Calculated properties

rhombohedral HfTiC2 in R-3m | Eliashberg theory (on r2SCAN's linear response, with PBEsol's spin-orbit correction) | r2SCAN electronic specific heat coefficient γ, including any spin-orbit correction 1.34 mJ/(mol K²) | anisotropic Eliashberg T_c (r2SCAN, with any spin-orbit correction) 0.0 K | electron-phonon coupling constant 0.21 | superconducting transition temperature from isotropic Eliashberg theory 0.0 K | λ × mean-squared phonon energy from r2SCAN (SOC correction included, if any) 582 meV² | logarithmic average phonon frequency ω_log in r2SCAN, including any spin-orbit correction 42.6 meV
TaPt6Zn in P4/mmm | Eliashberg theory (on r2SCAN's linear response, with PBEsol's spin-orbit correction) | r2SCAN electronic specific heat coefficient γ, including any spin-orbit correction 11.14 mJ/(mol K²) | anisotropic Eliashberg T_c (r2SCAN, with any spin-orbit correction) 0.0 K | electron-phonon coupling constant 0.24 | superconducting transition temperature from isotropic Eliashberg theory 0.0 K | λ × mean-squared phonon energy from r2SCAN (SOC correction included, if any) 44 meV² | logarithmic average phonon frequency ω_log in r2SCAN, including any spin-orbit correction 11.9 meV
hexagonal Zr4SiC3 in P63/mmc | r2SCAN with the coupling to phonons | r2SCAN electronic specific heat coefficient γ, including any spin-orbit correction 7.06 mJ/(mol K²)
orthorhombic Zr2ZnIn3 in Cmmm | r2SCAN with the coupling to phonons | r2SCAN electronic specific heat coefficient γ, including any spin-orbit correction 7.57 mJ/(mol K²)